Relaxed structures from a DFT study of these cases:
- rutile TiO2 with 1 La for Ti and 1 Sb for Ti in 16 formula units; lowest arrangement found, stress-free
- anatase TiO2 with 1 La for Ti and 1 Sb for Ti in 16 formula units; lowest arrangement found, stress-free
- α-PbO2-type TiO2 with 1 La for Ti and 1 Sb for Ti in 16 formula units; lowest arrangement found, stress-free

They can include metastable forms, forms that only their symmetry keeps from distorting, and reference structures, such as a clean host or a free molecule. Many lattices were held, and may come from another functional. Learned potentials proposed many of the starting structures, and made any amorphous part.

A crystal, started in the rutile structure (1 La, 32 O, 1 Sb and 14 Ti atoms), loosely relaxed in PBEsol with the lattice free:
48
Lattice="4.6936 4.7105 6.0344 4.7051 4.7147 -6.0466 -4.577 4.5981 -6.0377" pbc="T T T"
O 0.914 8.403 -10.541
O 1.577 10.684 -9.047
O 0.887 8.385 -7.565
Ti 2.6 11.662 -7.579
Ti -2.119 6.977 -7.509
Sb 2.287 6.953 -7.527
O 1.544 10.667 -6.073
O 3.416 12.524 -6.067
Ti -4.474 4.692 -6.007
O -3.148 5.951 -6.009
O 1.419 6.085 -6.001
O -1.297 7.823 -6.008
O 3.241 7.935 -6.038
Ti 4.725 9.358 -5.954
O -0.885 5.526 -4.748
Ti 2.579 11.7 -4.617
O 3.805 5.666 -4.52
Ti -2.086 6.943 -4.549
O 5.65 8.419 -4.467
O 1.026 8.498 -4.495
O 3.816 10.239 -4.465
Ti 2.508 7.182 -4.394
O -1.591 3.097 -3.033
O 3.001 3.356 -3.029
La 0.312 4.413 -3.029
Ti 4.759 4.889 -3.036
O 1.578 6.32 -3.02
O -1.282 7.749 -3.022
O 3.351 7.973 -2.97
Ti 4.857 9.315 -3.038
O 6.106 10.743 -3.041
O 5.672 8.442 -1.582
O 3.83 10.264 -1.583
O 3.784 5.637 -1.506
Ti 2.355 7.048 -1.484
O 0.998 8.479 -1.523
O -0.878 5.534 -1.29
O 1.007 3.606 -1.05
Ti 4.764 9.393 -0.114
Ti 4.754 4.857 0.018
O 1.446 6.117 -0.003
O 3.232 7.927 0.018
O 5.696 8.298 1.043
Ti 2.356 7.039 1.4
O 3.757 5.601 1.5
Ti 4.794 4.855 2.997
O 5.988 6.261 3.038
O 3.74 5.577 4.551

A crystal, started in the rutile structure (1 La, 32 O, 1 Sb and 14 Ti atoms), loosely relaxed in PBEsol with the lattice free:
48
Lattice="4.6097 4.6236 6.0408 4.6241 4.6056 -6.038 -4.6657 4.6617 -6.0269" pbc="T T T"
Ti -0.083 9.199 -11.947
O 0.831 8.309 -10.583
O 1.38 10.629 -9.059
O -1.428 7.763 -8.997
Ti -0.065 9.182 -8.953
Ti 2.332 7.038 -7.537
O 0.901 8.306 -7.529
O 1.38 6.011 -6.102
O 3.233 7.842 -6.109
Ti -0.033 4.751 -5.954
O -1.449 7.77 -6.048
O 1.34 10.635 -6.037
Ti 0.008 9.167 -5.905
Ti 2.341 6.928 -4.638
O 5.588 8.335 -4.558
O 3.694 10.192 -4.55
O 0.939 3.743 -4.483
O 3.693 5.442 -4.505
O -0.89 5.581 -4.501
O 0.866 8.316 -4.549
O 3.351 7.925 -3.469
O 1.368 6.022 -3.23
O -1.422 3.248 -2.954
Ti 0.035 4.775 -3.018
Ti 4.652 9.289 -2.953
O 5.981 10.622 -2.955
Ti 6.852 6.907 -1.622
O 0.943 3.77 -1.496
O 3.808 5.303 -1.512
O -0.867 5.595 -1.496
La 2.505 7.199 -1.51
O 5.388 8.213 -1.533
O 0.619 8.473 -1.475
O 3.596 9.944 -1.488
Ti 2.175 2.363 -1.397
O 1.37 1.406 0.012
Ti 0.019 4.777 0
O 7.761 7.821 -0.026
O 1.367 6.002 0.224
O 3.31 7.926 0.456
Ti 2.207 2.383 1.505
O 3.695 5.453 1.504
Sb 6.895 6.9 1.517
Ti 2.305 6.949 1.624
O 3.13 3.208 3.049
Ti 4.458 4.728 3.149
O 5.979 6.002 3.052
O 3.633 5.575 4.531

A crystal, started in the rutile structure (1 La, 32 O, 1 Sb and 14 Ti atoms), relaxed in PBEsol with the lattice free:
48
Lattice="4.6227 4.6109 6.0451 4.6123 4.619 -6.0434 -4.6697 4.666 -6.0513" pbc="T T T"
O 0.933 8.351 -10.588
O -1.416 7.889 -9.07
O 1.448 10.692 -9.058
Ti -2.285 6.932 -7.677
Ti 2.234 6.976 -7.683
O 0.885 8.453 -7.549
Ti 2.342 11.551 -7.443
O 1.243 5.962 -6.527
O 3.189 7.889 -6.255
O -3.168 6.063 -6.057
Ti 4.52 9.127 -6.103
O 3.215 12.503 -6.05
Ti -4.487 4.599 -5.933
O 0.978 3.975 -4.54
O 3.957 5.451 -4.519
O -0.774 5.695 -4.545
La 2.031 6.678 -4.55
Sb -2.297 7.017 -4.54
O 5.454 8.304 -4.538
O 0.764 8.597 -4.548
O 3.64 10.133 -4.546
Ti 2.43 11.521 -4.533
O -1.415 3.277 -3.103
O 5.97 10.666 -3.106
Ti -0.024 4.533 -2.986
Ti 4.528 9.131 -2.962
Ti 4.666 4.698 -2.905
O 3.19 7.886 -2.835
O 1.248 5.965 -2.565
O 3.619 10.161 -1.569
O 0.851 3.687 -1.498
O -0.994 5.546 -1.469
O 3.752 5.585 -1.544
O 5.472 8.306 -1.545
O 0.887 8.455 -1.535
Ti 2.25 6.965 -1.417
O 3.217 3.292 -0.037
O 6.028 6.143 0.039
O 3.215 7.88 0.048
Ti 4.6 9.147 -0.036
Ti 4.614 4.69 0.088
O 1.37 6.042 0.053
O 3.679 5.588 1.515
Ti 2.231 6.851 1.5
O 6.036 6.13 2.979
O 3.224 3.281 3.06
Ti 4.565 4.732 3.134
O 3.737 5.599 4.502

A crystal, started in the rutile structure (1 La, 32 O, 1 Sb and 14 Ti atoms), relaxed in r2SCAN+rVV10 with the lattice free:
48
Lattice="4.6168 4.6107 6.0593 4.6119 4.6138 -6.0579 -4.6515 4.6485 -6.0617" pbc="T T T"
O 0.939 8.333 -10.614
O -1.397 7.872 -9.089
O 1.47 10.665 -9.087
Ti 0.031 9.327 -8.989
Ti -2.267 6.932 -7.682
Ti 2.244 6.954 -7.692
O 0.902 8.426 -7.564
Ti 2.352 11.546 -7.466
O 1.257 5.937 -6.538
O 3.204 7.876 -6.266
O -3.144 6.045 -6.058
Ti 4.52 9.122 -6.11
O 3.224 12.484 -6.06
Ti -4.492 4.612 -5.967
O -0.764 5.681 -4.551
La 2.025 6.672 -4.556
O 0.78 8.601 -4.552
O 3.644 10.117 -4.552
O 0.984 3.944 -4.548
O 3.96 5.45 -4.532
Sb -2.28 6.996 -4.546
O 5.465 8.286 -4.546
Ti 2.419 11.516 -4.541
O -1.407 3.262 -3.104
O 5.977 10.648 -3.106
Ti -0.021 4.517 -2.987
Ti 4.523 9.126 -2.979
O 3.203 7.877 -2.838
O 1.259 5.941 -2.567
O 3.627 10.145 -1.564
O 0.862 3.671 -1.496
O -0.985 5.533 -1.473
O 3.759 5.575 -1.547
O 5.478 8.285 -1.548
O 0.901 8.43 -1.537
Ti 2.256 6.945 -1.419
O 3.219 3.287 -0.022
O 6.022 6.14 0.034
Ti 4.599 9.129 -0.045
Ti 4.597 4.712 0.085
O 1.375 6.029 0.055
O 3.216 7.865 0.05
O 3.674 5.589 1.521
Ti 2.215 6.856 1.508
O 6.029 6.13 2.995
O 3.225 3.277 3.055
Ti 4.575 4.728 3.129
O 3.749 5.582 4.534

A crystal, started in the rutile structure (1 La, 32 O, 1 Sb and 14 Ti atoms), relaxed in LDA with the lattice free:
48
Lattice="4.5839 4.5748 5.9944 4.58 4.5776 -5.9936 -4.607 4.6007 -5.9965" pbc="T T T"
O 0.93 8.261 -10.495
O -1.374 7.807 -8.985
O 1.479 10.561 -8.983
Ti 0.045 9.243 -8.933
Ti -2.262 6.866 -7.603
Ti 2.259 6.891 -7.605
O 0.909 8.355 -7.468
Ti 2.325 11.447 -7.381
O 1.256 5.87 -6.472
O 3.174 7.806 -6.185
O -3.103 5.98 -6
Ti 4.484 9.062 -6.028
O 3.213 12.384 -6
Ti -4.451 4.57 -5.95
O 1 3.905 -4.495
O 3.941 5.427 -4.486
O -0.726 5.626 -4.498
La 2.002 6.6 -4.499
Sb -2.244 6.934 -4.496
O 5.426 8.222 -4.495
O 0.792 8.521 -4.498
O 3.628 10.037 -4.498
Ti 2.402 11.453 -4.492
O -1.393 3.223 -3.068
O 5.931 10.549 -3.063
Ti 4.484 9.065 -2.958
Ti -0.009 4.482 -2.941
O 3.175 7.803 -2.81
O 1.258 5.872 -2.524
O 0.858 3.625 -1.465
O -0.971 5.475 -1.46
O 3.743 5.536 -1.527
O 5.443 8.204 -1.537
O 0.911 8.355 -1.523
O 3.609 10.05 -1.538
Ti 2.259 6.892 -1.392
Ti 4.579 9.054 -0.051
O 3.205 3.263 -0.037
Ti 4.586 4.651 0.032
O 5.978 6.094 0.047
O 1.357 5.968 0.06
O 3.196 7.793 0.063
O 3.647 5.533 1.507
Ti 2.197 6.796 1.497
O 3.208 3.26 3.037
Ti 4.526 4.703 3.045
O 5.981 6.088 2.951
O 3.738 5.539 4.509

A crystal, started in the columbite structure (LaTi14SbO32), loosely relaxed in PBEsol with the lattice free:
{"group": "C2", "cell": {"a": 9.24, "b": 11.099, "c": 9.922, "beta": 90.98}, "sites": [["La", "2b", 0, 0.6097, 0.5], ["O", "4c", 0.1103, 0.4386, 0.9241], ["O", "4c", 0.1107, 0.0538, 0.6719], ["O", "4c", 0.1117, 0.0554, 0.1629], ["O", "4c", 0.113, 0.9386, 0.9105], ["O", "4c", 0.1152, 0.9397, 0.4148], ["O", "4c", 0.117, 0.5616, 0.1624], ["O", "4c", 0.1178, 0.3102, 0.6652], ["O", "4c", 0.1214, 0.4341, 0.4052], ["O", "4c", 0.1258, 0.5475, 0.6942], ["O", "4c", 0.1276, 0.7977, 0.655], ["O", "4c", 0.1308, 0.1926, 0.9224], ["O", "4c", 0.135, 0.69, 0.9157], ["O", "4c", 0.1403, 0.1873, 0.416], ["O", "4c", 0.1403, 0.3086, 0.1649], ["O", "4c", 0.1409, 0.811, 0.1578], ["O", "4c", 0.1651, 0.7094, 0.3879], ["Sb", "2b", 0, 0.0759, 0.5], ["Ti", "2a", 0, 0.085, 0], ["Ti", "2a", 0, 0.5901, 0], ["Ti", "4c", 0.0002, 0.8993, 0.2451], ["Ti", "4c", 0.0009, 0.4113, 0.2449], ["Ti", "4c", 0.2382, 0.3341, 0.5038], ["Ti", "4c", 0.2425, 0.162, 0.7623], ["Ti", "4c", 0.2443, 0.3389, 0.0043], ["Ti", "4c", 0.2481, 0.1582, 0.242]]}

A crystal, started in the columbite structure (LaTi14SbO32), loosely relaxed in PBEsol with the lattice free:
{"group": "C2", "cell": {"a": 9.254, "b": 11.106, "c": 9.903, "beta": 90.93}, "sites": [["La", "2a", 0, 0.1084, 0], ["O", "4c", 0.1093, 0.555, 0.1669], ["O", "4c", 0.1102, 0.5573, 0.6645], ["O", "4c", 0.1114, 0.9404, 0.4229], ["O", "4c", 0.1127, 0.4408, 0.4108], ["O", "4c", 0.1148, 0.4408, 0.9158], ["O", "4c", 0.1194, 0.0627, 0.6666], ["O", "4c", 0.1195, 0.8074, 0.1682], ["O", "4c", 0.1206, 0.9327, 0.9062], ["O", "4c", 0.1268, 0.2992, 0.1523], ["O", "4c", 0.1269, 0.0469, 0.1941], ["O", "4c", 0.1305, 0.6936, 0.4212], ["O", "4c", 0.1365, 0.1952, 0.414], ["O", "4c", 0.1388, 0.684, 0.9166], ["O", "4c", 0.1391, 0.314, 0.6584], ["O", "4c", 0.1421, 0.8087, 0.6652], ["O", "4c", 0.1657, 0.2096, 0.8904], ["Sb", "2b", 0, 0.0831, 0.5], ["Ti", "2a", 0, 0.5865, 0], ["Ti", "2b", 0, 0.5865, 0.5], ["Ti", "4c", 0.0047, 0.9071, 0.7509], ["Ti", "4c", 0.0051, 0.4057, 0.7513], ["Ti", "4c", 0.2313, 0.6628, 0.2567], ["Ti", "4c", 0.2449, 0.6586, 0.7498], ["Ti", "4c", 0.2468, 0.3392, 0.4945], ["Ti", "4c", 0.2495, 0.8364, 0.0031]]}

A crystal, started in the columbite structure (LaTi14SbO32), loosely relaxed in PBEsol with the lattice free:
{"group": "C2", "cell": {"a": 9.238, "b": 11.082, "c": 9.928, "beta": 90.98}, "sites": [["La", "2a", 0, 0.1082, 0], ["O", "4c", 0.1081, 0.5537, 0.1669], ["O", "4c", 0.1113, 0.9399, 0.4246], ["O", "4c", 0.1133, 0.441, 0.4095], ["O", "4c", 0.1145, 0.5572, 0.6675], ["O", "4c", 0.1161, 0.0621, 0.6633], ["O", "4c", 0.1173, 0.4406, 0.9176], ["O", "4c", 0.118, 0.8108, 0.167], ["O", "4c", 0.1208, 0.9332, 0.9038], ["O", "4c", 0.1268, 0.2971, 0.1532], ["O", "4c", 0.127, 0.0484, 0.1938], ["O", "4c", 0.1317, 0.6951, 0.4191], ["O", "4c", 0.1349, 0.1916, 0.4156], ["O", "4c", 0.1394, 0.6859, 0.9186], ["O", "4c", 0.1399, 0.3138, 0.6594], ["O", "4c", 0.141, 0.8092, 0.6634], ["O", "4c", 0.1643, 0.2091, 0.8882], ["Sb", "2b", 0, 0.5752, 0.5], ["Ti", "2a", 0, 0.5874, 0], ["Ti", "2b", 0, 0.0922, 0.5], ["Ti", "4c", 0.0023, 0.9122, 0.741], ["Ti", "4c", 0.0082, 0.4011, 0.7628], ["Ti", "4c", 0.2347, 0.8351, 0.0074], ["Ti", "4c", 0.2383, 0.6574, 0.2569], ["Ti", "4c", 0.2474, 0.8378, 0.5007], ["Ti", "4c", 0.2477, 0.1648, 0.252]]}

A crystal, started in the columbite structure (1 La, 32 O, 1 Sb and 14 Ti atoms), loosely relaxed in PBEsol with the lattice free:
48
Lattice="4.6452 5.5587 0.0394 4.6161 -5.5347 0.0384 -0.0841 -0.0009 -9.8949" pbc="T T T"
O 3.263 -3.478 -9.514
O 3.454 -0.703 -9.474
O 8.16 -0.623 -9.453
O 3.246 2.118 -9.472
Ti 2.06 -1.772 -8.73
Ti 4.556 1.004 -8.693
Ti 4.525 -4.496 -8.572
Ti 6.956 -1.767 -8.627
O 5.762 -0.517 -8.088
O 0.924 -0.606 -7.824
O 5.666 2.128 -7.811
O 5.728 -3.312 -7.643
O 2.984 -2.3 -7.24
O 3.466 0.742 -7.097
O 3.296 3.504 -6.979
O 8.128 0.679 -6.942
La 4.608 -1.243 -6.232
Ti 6.854 1.837 -6.193
Ti 2.318 1.777 -6.128
Ti 4.578 4.588 -6.121
O 1.019 0.649 -5.35
O 5.862 3.492 -5.283
O 5.717 0.727 -5.23
O 6.125 -2.309 -5.048
O 3.41 -3.319 -4.653
O 8.203 -0.587 -4.455
O 3.47 2.152 -4.47
O 3.408 -0.538 -4.309
Ti 4.62 -4.472 -3.703
Ti 2.223 -1.802 -3.656
Ti 7.067 -1.797 -3.585
Sb 4.639 0.885 -3.576
O 1.013 -0.642 -2.862
O 5.875 -3.467 -2.755
O 5.67 -0.674 -2.793
O 5.939 2.146 -2.809
O 3.349 -2.126 -2.047
O 8.211 0.677 -2.047
O 3.416 3.405 -1.994
O 3.56 0.654 -1.927
Ti 2.249 1.794 -1.156
Ti 6.961 1.762 -1.155
Ti 4.618 4.601 -1.222
Ti 4.569 -1.071 -1.115
O 5.659 0.67 -0.455
O 5.885 -2.135 -0.354
O 5.853 3.412 -0.415
O 1.048 0.654 -0.332

A crystal, started in the columbite structure (1 La, 32 O, 1 Sb and 14 Ti atoms), loosely relaxed in PBEsol with the lattice free:
48
Lattice="4.6301 5.5535 -0.0373 4.6136 -5.5398 -0.0434 0.0872 -0.0055 -9.9241" pbc="T T T"
O 8.189 -0.541 -9.725
O 3.485 -0.68 -9.536
O 3.41 2.159 -9.525
O 3.553 -3.318 -9.29
Ti 4.785 -4.528 -8.773
Ti 6.95 -1.685 -8.832
Ti 2.416 -1.836 -8.653
Ti 4.598 0.993 -8.601
O 5.973 -3.414 -7.887
O 1.085 -0.659 -7.88
O 5.923 2.082 -7.853
O 5.707 -0.709 -7.825
O 8.239 0.644 -7.131
O 3.409 3.391 -7.122
O 3.407 -2.109 -6.992
O 3.581 0.623 -6.999
Sb 4.666 4.65 -6.266
Ti 4.67 -1.019 -6.208
Ti 6.951 1.785 -6.233
Ti 2.41 1.859 -6.237
O 5.971 3.409 -5.487
O 1.138 0.618 -5.407
O 5.734 0.645 -5.414
O 5.932 -2.116 -5.349
O 3.421 -3.473 -4.608
O 3.656 -0.671 -4.593
O 8.257 -0.696 -4.636
O 3.38 2.119 -4.614
Ti 4.768 -4.5 -3.802
Ti 2.374 -1.784 -3.782
Ti 4.633 0.985 -3.808
Ti 6.941 -1.748 -3.713
O 5.779 2.235 -3.212
O 5.971 -3.359 -2.939
O 1.243 -0.67 -2.912
O 5.787 -0.548 -2.806
O 8.507 0.489 -2.387
O 3.448 -2.049 -2.202
O 3.632 0.716 -2.085
O 3.41 3.426 -2.084
La 6.909 1.554 -1.309
Ti 4.721 4.566 -1.334
Ti 4.533 -0.959 -1.214
Ti 2.387 1.82 -1.239
O 5.858 -2.114 -0.461
O 1.057 0.716 -0.423
O 5.83 3.512 -0.347
O 5.401 0.445 -0.159

A crystal, started in the columbite structure (1 La, 32 O, 1 Sb and 14 Ti atoms), relaxed in PBEsol with the lattice free:
48
Lattice="4.6173 5.5474 0.0335 4.6204 -5.5499 0.045 -0.0848 0.0103 -9.9223" pbc="T T T"
O 3.24 2.091 -9.555
O 3.257 -3.457 -9.506
O 3.534 -0.656 -9.518
O 8.098 -0.717 -9.466
Ti 4.548 -4.587 -8.716
Ti 2.266 -1.84 -8.684
Ti 6.797 -1.838 -8.74
Sb 4.529 0.907 -8.61
O 1.141 -0.557 -8.133
O 5.651 -3.481 -7.794
O 5.575 -0.64 -7.788
O 5.729 2.236 -7.686
O 3.018 3.212 -7.263
O 8.072 0.708 -7.083
O 3.274 -2.092 -6.981
O 3.47 0.625 -6.954
Ti 2.143 1.811 -6.222
La 4.599 4.309 -6.197
Ti 4.556 -1.044 -6.076
Ti 6.999 1.744 -6.037
O 5.865 -2.112 -5.306
O 5.655 0.609 -5.316
O 1.086 0.696 -5.239
O 6.117 3.191 -5.056
O 3.417 2.199 -4.627
O 3.497 -3.5 -4.502
O 3.581 -0.656 -4.498
O 8.054 -0.583 -4.228
Ti 4.638 1.029 -3.724
Ti 4.628 -4.626 -3.602
Ti 2.367 -1.83 -3.599
Ti 6.945 -1.848 -3.611
O 5.909 -3.481 -2.816
O 1.063 -0.733 -2.845
O 5.655 -0.684 -2.823
O 5.904 2.034 -2.779
O 3.582 0.616 -2.102
O 3.372 3.386 -2.051
O 3.406 -2.195 -1.996
O 8.208 0.624 -1.926
Ti 4.665 -1.026 -1.279
Ti 2.31 1.709 -1.289
Ti 6.981 1.76 -1.179
Ti 4.638 4.489 -1.184
O 1.039 0.626 -0.489
O 5.847 -2.186 -0.415
O 5.886 3.385 -0.355
O 5.695 0.618 -0.338

A crystal, started in the columbite structure (1 La, 32 O, 1 Sb and 14 Ti atoms), loosely relaxed in r2SCAN+rVV10 with the lattice free:
48
Lattice="4.6142 5.5468 0.0336 4.6195 -5.5513 0.0434 -0.083 0.0088 -9.9349" pbc="T T T"
O 3.249 2.082 -9.566
O 3.263 -3.457 -9.52
O 3.535 -0.652 -9.527
O 8.094 -0.721 -9.48
Ti 6.79 -1.84 -8.75
Ti 4.546 -4.592 -8.729
Ti 2.266 -1.84 -8.699
Sb 4.528 0.904 -8.624
O 1.149 -0.556 -8.141
O 5.644 -3.479 -7.808
O 5.572 -0.634 -7.805
O 5.721 2.226 -7.705
O 3.012 3.21 -7.277
O 8.064 0.702 -7.095
O 3.273 -2.096 -6.988
O 3.471 0.627 -6.976
Ti 2.141 1.806 -6.233
La 4.598 4.296 -6.201
Ti 4.557 -1.039 -6.087
Ti 7.004 1.743 -6.048
O 5.861 -2.115 -5.316
O 5.655 0.606 -5.323
O 1.094 0.693 -5.244
O 6.114 3.178 -5.052
O 3.419 2.202 -4.635
O 3.508 -3.496 -4.511
O 3.58 -0.653 -4.506
O 8.041 -0.578 -4.235
Ti 4.637 1.029 -3.73
Ti 4.63 -4.627 -3.608
Ti 2.371 -1.831 -3.604
Ti 6.938 -1.844 -3.616
O 5.906 -3.48 -2.819
O 1.066 -0.732 -2.85
O 5.654 -0.684 -2.822
O 5.901 2.034 -2.778
O 3.577 0.611 -2.105
O 3.373 3.38 -2.054
O 3.409 -2.199 -2
O 8.202 0.619 -1.93
Ti 4.661 -1.026 -1.277
Ti 2.311 1.709 -1.288
Ti 6.975 1.753 -1.18
Ti 4.634 4.487 -1.187
O 1.042 0.623 -0.488
O 5.841 -2.189 -0.414
O 5.882 3.381 -0.357
O 5.693 0.616 -0.33

A crystal, started in the columbite structure (1 La, 32 O, 1 Sb and 14 Ti atoms), loosely relaxed in LDA with the lattice free:
48
Lattice="4.5802 5.4882 0.0386 4.5843 -5.4916 0.0455 -0.0907 0.0062 -9.8523" pbc="T T T"
O 3.207 2.065 -9.487
O 3.226 -3.421 -9.435
O 3.502 -0.655 -9.447
O 8.026 -0.71 -9.393
Ti 4.511 -4.55 -8.656
Ti 6.726 -1.827 -8.673
Ti 2.245 -1.834 -8.622
Sb 4.485 0.898 -8.543
O 1.128 -0.544 -8.079
O 5.598 -3.432 -7.736
O 5.525 -0.639 -7.727
O 5.68 2.21 -7.622
O 3.002 3.162 -7.219
O 8.006 0.692 -7.032
O 3.233 -2.077 -6.924
O 3.437 0.606 -6.898
Ti 2.12 1.791 -6.177
La 4.559 4.257 -6.149
Ti 4.513 -1.032 -6.028
Ti 6.946 1.726 -5.987
O 5.82 -2.092 -5.267
O 5.604 0.592 -5.28
O 1.074 0.68 -5.196
O 6.052 3.141 -5.004
O 3.384 2.177 -4.6
O 3.472 -3.449 -4.47
O 3.548 -0.644 -4.46
O 7.986 -0.569 -4.195
Ti 4.603 1.015 -3.697
Ti 4.588 -4.587 -3.573
Ti 2.348 -1.82 -3.569
Ti 6.883 -1.838 -3.588
O 5.861 -3.44 -2.798
O 1.052 -0.723 -2.823
O 5.607 -0.67 -2.811
O 5.86 2.014 -2.749
O 3.558 0.607 -2.083
O 3.379 -2.175 -1.975
O 3.343 3.346 -2.038
O 8.145 0.609 -1.903
Ti 4.626 -1.004 -1.27
Ti 2.291 1.701 -1.28
Ti 6.924 1.745 -1.161
Ti 4.595 4.446 -1.168
O 1.029 0.616 -0.489
O 5.804 -2.167 -0.416
O 5.65 0.607 -0.33
O 5.839 3.342 -0.341
